Compound	Symmetry	Case	Functional	Remark	Calculated band gap [eV]	measured
Sn8GeSi	I-4	-	DFT-LDA	-	0.0	-
CaIrAl4Si2	P4/mmm	-	DFT (PBEsol)	-	0.0	-
Li2Mg2TlGaO6	C2	ε_biax = -0.75% in the (001) plane	hybrid DFT (HSE06)	-	3.2	-
Mg6ZrS8	Fm-3m	-	PBE0	-	3.7	-
ZnInF6	R-3	-	TM	-	0.0	-
Y6AlCr2N3	C2/m	-	hybrid DFT (HSE06)	not the ground state	0.0	-
BaRh2Zn	R-3m	-	r2SCAN+D3(BJ)	-	0.0	-
Cu2HfTe3	P21/m	-	hybrid DFT (HSE06)	-	0.3	-
BaPdO3	C2/m	-	DFT (r2SCAN)	-	1.8	-
Sb2Se2Te	R3m	+2.4% uniaxial strain along [1-100]	rMGGAC	-	0.6	-
CsPbO6I	P312	-	revPBE0	-	3.8	-
Ir4S3OCl4	P3m1	-	HSE06+D3	-	2.6	-
SnAs4Se7	P-3m1	-	hybrid DFT (HSE06)	-	0.5	-
CaZrGeO5	C2/c	+1.6% equibiaxial strain in (001), other strain components zero	hybrid DFT (HSE06)	-	5.5	-
Co2HfSi2	I4/mmm	+2% biaxial strain in the (110) plane	HISS	-	0.0	-
NbCu	P4/mmm	-	DFT (r2SCAN)	-	0.0	-
Mg3CdO4	Pmm2	on the lattice of Mg3ZnO4	hybrid DFT (HSE06)	-	2.6	-
TiNb2N3	P63/mmc	-	hybrid DFT (HSE06)	-	0.0	-
CuRh3	P4/mmm	-	hybrid DFT (HSE06)	-	0.0	-
BaSrCa2P2O	I4mm	uniaxial ε_[001] = +1%, ε_⊥ = 0	TM	-	0.8	-
InAu2Sb	Pm	-0.75% axial strain in the [010] direction	HSEsol+SOC	doubtful: it relaxed to a cell whose proportions differ from the given one's by over 8%	0.0	-
BaSrS2O8	P-3m1	-	hybrid DFT (HSE06)	-	6.8	-
PbF2	Fm-3m	-	hybrid DFT (HSE06)	-	5.7	band gap = 5.0 eV (CaF2 type, approximate)
Ca2BiSb2	Immm	ε_biax = +2.4% in the (100) plane	rMS-RPBEl	-	0.0	-